orthorhombic FeCo2BeSi2 in Cmmm, No. 65, (131) surface plane
functional: r2SCAN meta-GGA
work function φ: 4.96 eV

rhombohedral Sc2HfTaOs4 in R-3m, No. 166, (11-26) surface plane
functional: r2SCAN meta-GGA
work function φ: 3.53 eV

orthorhombic Ca3Y2Ge5 in Cmcm, No. 63, (010) surface plane
functional: r2SCAN meta-GGA
work function φ: 1.93 eV

tetragonal ScSiSb in P4/nmm, No. 129, (001) surface plane
functional: r2SCAN meta-GGA
work function φ: 4.87 eV

L12 NbRu3 in Pm-3m, (211) surface
functional: r2SCAN meta-GGA
work function φ: 4.33 eV

PdIn in Pm-3m, (111) surface
functional: r2SCAN meta-GGA
work function φ: 4.43 eV

orthorhombic Zr6ON2 in Pnnm, No. 58, (103) surface plane
functional: r2SCAN meta-GGA
work function φ: 3.16 eV

NbVC2 in R-3m, (10-14) surface
functional: r2SCAN meta-GGA
work function φ: 3.94 eV

trigonal Ni12GaTe20Cl3 in P-3m1, No. 164, (0001) surface plane, no spin
functional: r²SCAN+rVV10
work function φ: 6.14 eV

orthorhombic ordered Ba0.5Sr0.5Cu in Pmmn, No. 59, (001) surface plane
functional: r2SCAN meta-GGA
work function φ: 2.38 eV

orthorhombic HfCoP in Pnma, No. 62, (101) surface plane, no spin
functional: r2SCAN meta-GGA
work function φ: 3.56 eV

tetragonal Nb4N5 in I4/m, No. 87, (001) surface plane
functional: r2SCAN meta-GGA
work function φ: 3.18 eV

monoclinic Pd7B4 in C2/c, No. 15, (100) surface plane
functional: r2SCAN meta-GGA
work function φ: 4.62 eV

rhombohedral Cs4Au3 in R-3m, No. 166, (0001) surface plane
functional: r²SCAN+rVV10
work function φ: 2.23 eV

orthorhombic LaRu2SnN in Cmcm, No. 63, (110) surface plane
functional: r2SCAN meta-GGA
work function φ: 2.74 eV

hexagonal PbHf3N2 in P6_3/mmc, No. 194, (0001) surface plane
functional: r2SCAN meta-GGA
work function φ: 4.54 eV

orthorhombic Ta2FeOsAl2 in Cmcm, No. 63, (010) surface plane
functional: r2SCAN meta-GGA
work function φ: 4.55 eV

tetragonal YFeNiSi2 in I-4m2, No. 119, (001) surface plane
functional: r2SCAN meta-GGA
work function φ: 2.87 eV

orthorhombic Zr3As2 in Pnma, No. 62, (201) surface plane
functional: r2SCAN meta-GGA
work function φ: 3.62 eV

trigonal TaMoTe2S2 in P-3m1, No. 164, (0001) surface plane
functional: optB86b-vdW
work function φ: 6.13 eV

Mo3Au2Si6 in Immm, (001) surface
functional: r2SCAN meta-GGA
work function φ: 4.93 eV

tetragonal HfZr4Ge3 in I4/mcm, No. 140, (101) surface plane
functional: r2SCAN meta-GGA
work function φ: 3.58 eV

rhombohedral Ti3Mo4 in R-3m, No. 166, (01-15) surface plane
functional: r2SCAN meta-GGA
work function φ: 3.60 eV

orthorhombic Tm3Pd3Ga8 in Immm, No. 71, (112) surface plane
functional: r2SCAN meta-GGA
work function φ: 3.98 eV

tetragonal W2Tc3 in P4_2/mnm, No. 136, (310) surface plane
functional: r2SCAN meta-GGA
work function φ: 4.57 eV

hexagonal Ru3B2 in P6_3/mmc, No. 194, (0001) surface plane
functional: r2SCAN meta-GGA
work function φ: 4.24 eV

trigonal KHf2As3 in P-3m1, No. 164, (0001) surface plane
functional: r²SCAN+rVV10
work function φ: 1.63 eV

trigonal Mg12Cu2Zn7 in P-3, No. 147, (2-1-11) surface plane
functional: r2SCAN meta-GGA
work function φ: 3.92 eV

MoTeSe in C2/m, (100) surface
functional: r²SCAN+rVV10
work function φ: 4.89 eV

orthorhombic Fe5AlB4 in Pmmm, No. 47, (111) surface plane
functional: r2SCAN meta-GGA
work function φ: 4.91 eV

triclinic Ti15S28 in P-1, No. 2, (001) surface plane
functional: r²SCAN+rVV10
work function φ: 5.24 eV

rhombohedral ordered AuIn0.5Al1.5 in R-3m, No. 166, (10-17) surface plane
functional: r2SCAN meta-GGA
work function φ: 4.31 eV